DFT results

A (112) slab of SrIr₂GaSi [P4/nmm] (Si-terminated, with Ir beneath) was studied in r2SCAN, where its direction-averaged surface stress (tensile positive) equals 1.7 N/m.